{"formula": "an adatom of Sb on free-standing monolayer 1T-SnS2", "xc": "HSE06 hybrid DFT", "remark": "depends on the cell's size; not checked against measurements", "uncharged defect formation energy with solid antimony as the reservoir [eV]": 1.89}
{"formula": "dried amorphous SiO2 with 1.4 × 10¹⁴ free OH/cm² and strained, exposed surface Si", "case": "reaction O-H* + PCl3 → O-PCl2* + HCl, 1.45 nm² cell, gas at 10 Pa", "xc": "transition-state theory on rev-vdW-DF2//r2SCAN+rVV10", "remark": "this method missed its lab check on sticking probabilities; one patch of a glass that a learned potential made; the slab has a lower form; with estimated vibrations", "log10(net TOF / s⁻¹) at 150 °C, without competing reactions": -10.2, "log10(net TOF / s⁻¹) at 250 °C, without competing reactions": -8.4, "log10(net TOF / s⁻¹) at 350 °C, without competing reactions": -7.1, "log10(net TOF / s⁻¹) at 450 °C, without competing reactions": -6.2}
{"formula": "otherwise H-terminated Si(001)-(2×1) with rebonded SB steps", "case": "reaction CH3* + H* → CH4(g) (recombinative desorption) at two neighbouring rebonded atoms at a step's foot (Si-CH3 and Si-H), 4.73 nm² cell", "xc": "HSE06-D3(BJ)//r2SCAN+rVV10 with a ωB97M-V cluster correction", "remark": "r2SCAN+rVV10 missed its lab check on barriers; a state with two lone dangling bonds may have a lower, spin-polarized form", "barrier height [eV]": 3.37}
{"formula": "TiAl", "sg": "P4/mmm", "case": "interstitial O, under 1 bar of O2, if no compound forms", "xc": "r2SCAN meta-GGA", "remark": "not checked against measurements; run without spin, though r2SCAN would give the crystal moments; beyond the dilute limit, so only a formal value", "log10 of the equilibrium concentration of dissolved O in atoms per host atom at 100 °C": 44.5, "log10 of the equilibrium concentration of dissolved O in atoms per host atom at 400 °C": 22.5, "log10 of the equilibrium concentration of dissolved O in atoms per host atom at 800 °C": 12.5}
{"formula": "orthorhombic Ca2InN", "sg": "Cmcm", "case": "r2SCAN structure, axes a < c < b", "xc": "LAK", "ballistic-limit conductance per cross-sectional area, current crossing the (001) plane [×10¹⁵ S/m²]": 0.190, "ballistic-limit conductance per cross-sectional area, current crossing the (100) plane [×10¹⁵ S/m²]": 0.312, "ballistic-limit conductance per cross-sectional area, current crossing the (010) plane [×10¹⁵ S/m²]": 0.0300, "ballistic-limit conductance per cross-sectional area, current crossing the (110) plane [×10¹⁵ S/m²]": 0.308, "ballistic-limit conductance per cross-sectional area, current crossing the (101) plane [×10¹⁵ S/m²]": 0.294, "ballistic-limit conductance per cross-sectional area, current crossing the (011) plane [×10¹⁵ S/m²]": 0.187}
{"formula": "bcc Mo Σ9(114)[1-10] STGB (interstitial C at the boundary)", "case": "one C atom per 0.21 nm² of boundary, pulled along its normal at 0 K with the lateral lattice held, 36-site bicrystal 4.5 Å across at its narrowest with boundaries 14 Å apart", "xc": "r2SCAN meta-GGA", "remark": "not checked against measurements; usually a few % past an instability", "ideal tensile strength (maximum normal stress) [GPa]": 38.3}
{"formula": "gaseous [BH2I]2", "xc": "PBE0-D3(BJ)", "dipole moment [D]": 1.23, "highest occupied molecular orbital (HOMO) energy [eV]": -7.48, "calculated HOMO/LUMO gap, ΔEH-L [eV]": 5.84, "E_ZPE [kJ/mol]": 124.3, "standard molar entropy at 298 K [J/(mol K)]": 336, "wavenumber of the strongest IR-active mode in the harmonic approximation [cm⁻¹]": 1623}
{"formula": "dimer-reconstructed (100) face of Si0.5Ge0.5 with OH bound to each dimer's silicon atom and H to its germanium partner, alternating sides along the row", "case": "etch step (*Ge)(*GeH)(*Si)Si(OH) + HF(g) → (*Ge)(*Si)SiF(OH) + *GeH2 (HF breaking the Si-Ge dimer bond), at the Si that starts bonded to O at 1.66, Si at 2.36, Ge at 2.40 and Ge at 2.46 Å, whose 2.46 Å bond breaks, 1.22 nm² cell", "xc": "HSE06-D3(BJ)//r2SCAN+rVV10", "remark": "not checked against measurements; one random arrangement of the alloy", "adsorption energy of the pre-reaction complex (negative if exothermic) [eV]": -0.60, "reaction energy from separated reactants to product [eV]": -1.33}